Compound, Space group, Case, Functional, Remark, Result
Sn3Ge2Se10, "P-3m1, trigonal", -, r2SCAN+rVV10, doubtful: it relaxed to a cell whose proportions differ from the given one's by over 8%, lowest zone-center optical phonon frequency (negative if imaginary) 12.63 cm^-1
AlNiCoNb, "F-43m, cubic", -, DFT-PBEsol, -, lowest zone-center optical phonon frequency (negative if imaginary) 109.9 cm^-1
AlB2-type MgB2, P6/mmm, +3% shear strain between [1-100] and [11-20], DFT-PBEsol, -, lowest zone-center optical phonon frequency (negative if imaginary) 329.3 cm^-1
Au2ScHgSi2, "P-6m2, hexagonal", +3% biaxial strain parallel to (0001), PET-OMAD-S (machine-learned potential), -, lowest zone-center optical phonon frequency (negative if imaginary) 57.59 cm^-1
BaLaN, P4/nmm, -, DFT-PBEsol, "doubtful: differences from other cells or methods may come from unequal k-meshes, smearings or other settings", lowest zone-center optical phonon frequency (negative if imaginary) 43.84 cm^-1
Ni2AuIn, P4/mmm, -, DFT-HSE06, -, lowest zone-center optical phonon frequency (negative if imaginary) 99.67 cm^-1
BiRhZr, "F-43m, cubic", +1% biaxial strain parallel to (001), DFT-r2SCAN, -, "lowest zone-center optical phonon frequency (negative if imaginary) 152.6 cm^-1; mean high-frequency relative permittivity 17.52; n_avg (long-wavelength limit, mean over directions) 4.186"
Bi4PtPd3Lu4, "P-43m, cubic", -, PET-OMat-S (machine-learned potential), -, lowest zone-center optical phonon frequency (negative if imaginary) 71.57 cm^-1
2H-VS2, -, -, HSE06+D3(BJ), -, lowest zone-center optical phonon frequency (negative if imaginary) 41.88 cm^-1
HgMgTe2, "P-4m2, tetragonal", -1% biaxial strain parallel to (001), DFT-PBEsol, -, lowest zone-center optical phonon frequency (negative if imaginary) 27.93 cm^-1
Sn2S3, "C2/m, monoclinic", -, DFT (LDA), -, lowest zone-center optical phonon frequency (negative if imaginary) 61.76 cm^-1
NiPd2Co, "P4/mmm, tetragonal", -, DFT-r2SCAN, doubtful: it relaxed to a cell whose proportions differ from the given one's by over 8%, lowest zone-center optical phonon frequency (negative if imaginary) 113.0 cm^-1
GaLaSe2, "P21, monoclinic", at 4 gigapascals, DFT-HSE06, -, lowest zone-center optical phonon frequency (negative if imaginary) 38.53 cm^-1
Al2CuPtIr2, "C2, monoclinic", -, DFT-PBEsol, -, lowest zone-center optical phonon frequency (negative if imaginary) 79.50 cm^-1; λ_ep 0.291; electron mean free path at 300 K 9.467 nm
Cu2LuLaO2Se2, "P4mm, tetragonal", uniaxial strain ∥ [100]: -0.8%, DFT-PBEsol, -, lowest zone-center optical phonon frequency (negative if imaginary) 54.71 cm^-1
CuTa5, "Cmmm, orthorhombic", -, EAM (force field), -, lowest zone-center optical phonon frequency (negative if imaginary) 63.06 cm^-1